Computed values

formula & space group & system & functional & result \\
\hline
InGa$_{2}$N$_{3}$ & Cm, monoclinic & under biaxial strain of +1% in the (100) plane & DFT-PBE & maximum distance from N to its first-shell neighbors 2.216 Å; out-of-plane strain normal to (100) -0.783 % \\
WMo3N2 & Imm2 & +0.8% biaxial strain in the (100) plane & DFT-PBE & maximum distance from N to its first-shell neighbors 2.154 Å; out-of-plane strain normal to (100) -0.406 % \\
BN & Fmm2, orthorhombic & [100] axis strained uniaxially by -1.2% & rev-vdW-DF2 & maximum distance from N to its first-shell neighbors 1.449 Å; avg. transverse strain ε$_{T}$ 0.223 % \\
In$_{2}$NSb & Cm, monoclinic & [100] axis strained uniaxially by -2.4% & DFT-PBEsol & maximum distance from N to its first-shell neighbors 2.253 Å; avg. transverse strain ε$_{T}$ 0.753 % \\